Computed values

At the r2SCAN meta-GGA level, Ag1 Ca3 Hg2 Pb3 (#187) shows a magnetic moment of 0.00 μB per atom.